DFT results

CdHg2Zn2Se5 [Imm2], (100) surface, 8.3 Å film | HSE06 hybrid DFT | CBM depth below vacuum 4.24 eV